Computed values

rVV10 run on C16H4F6P2Se2 (space group P-1) finished: me* = 3.63 m₀
vdW-DF-cx run on Ni3C (space group P6322) (remark: doubtful: it includes the strain energy of another functional's geometry) finished: structural energy difference relative to the R-3c form = 1.92 meV atom⁻¹
r2SCAN run on MnRu5Ga4 (space group P4/mmm) finished: bulk modulus K = 221 GPa
r2SCAN run on SnCuSb2 (space group I-42d, #122), +1.5% biaxial strain in the (001) plane finished: calculated E_gap = 0.0 eV
HSE06+D3 run on GeBr3 (space group R-3, #148), on the lattice of GeI3 finished: average nearest-neighbor distance ⟨dNN⟩ = 2.288 Å, mean distance between the Br site and its first-shell neighbors = 2.288 Å
r2SCAN run on Zn2Sb2O7 (space group C2/m, #12), +2.4% uniaxial strain along [001] finished: harmonic mean of the directional hole effective masses = 2.950 m₀, E_strain = 0.590 meV atom⁻¹, longitudinal stress in uniaxial tension (+) or compression (−) = 0.957 GPa
r2SCAN run on IrRuMoO6 (space group P-3m1, #164), at 2 GPa finished: a-axis lattice constant = 3.481 Å, lattice constant c = 16.60 Å, crystal density = 9.248 g cm⁻³, average nearest-neighbor distance ⟨dNN⟩ = 2.082 Å, minimum first-shell distance around Ru = 2.061 Å, maximum distance from Ru to its first-shell neighbors = 2.124 Å
SevenNet-l3i5 (machine-learned potential) run on Co2NiCuO4 (space group P2/m, #10) finished: lowest zone-center optical phonon frequency (negative if imaginary) = 104.2 cm⁻¹
TM run on Ni2TeSe6 (space group P-31m, #162) (remark: doubtful: it relaxed to a cell whose proportions differ from the given one's by over 8%) finished: V/N = 21 A^3/atom
rev-vdW-DF2 run on N (space group R-3c), +1.2% shear strain between [1-100] and [11-20] finished: E_strain = 0.036 meV atom⁻¹, shear component of the stress tensor = 0.016 GPa
MS1 run on NbZr4C4 (space group I4/m, #87) finished: density of states within about 0.2 eV of the Fermi energy = 0.467 states/eV per atom
HSE06 run on GaAuTe2 (space group I-42d, #122) finished: calculated minimum vertical band gap = 0.216 eV